Simulation summary

We ran EV93 on HfSnPtS6 (P312) and found that its computed minimum direct band gap is 1.728 eV.

We ran DFT-r2SCAN on a neutral Pd vacancy (site 5 of 5) in ScPd14Ag (P4/mmm) (32-atom cell) and found that its density of electronic states g(E) within roughly 0.4 eV on either side of the Fermi level is 1.135 states/eV per atom.

When Ca2PtPd3Ga4 (C222) is calculated with GAM, the density of electronic states g(E) within roughly 0.4 eV on either side of the Fermi level is 0.468 states/eV per atom.

When the (010) surface of ordered GaP0.5As0.5 (P2_1/m) (d_slab = 17.6 Å) is calculated with DFT-HSE06, the CBM depth below vacuum is 4.05 eV.

We ran rVV10 on neutral V_Zr (site 2 of 3) in Zr5P2S4 (R-3m) (supercell of 33 atoms) and found that its density of electronic states g(E) within roughly 0.4 eV on either side of the Fermi level is 0.419 states/eV per atom.

We ran r²SCAN+rVV10 on Sr2TeSe5 (Cmm2) and found that its ΔH_f is -1.15 eV per atom.

When the (010) surface of ordered Ga0.8Al0.2P0.8Sb0.2 (Cm) (d_slab = 3.9 Å) is calculated with DFT-PBEsol, the ionization energy is 5.45 eV.

We ran DFT (LDA) on ZrTaSi (I4/mmm) (remark: doubtful: it includes the strain energy of another functional's geometry) and found that its ΔH_f is -0.75 eV per atom.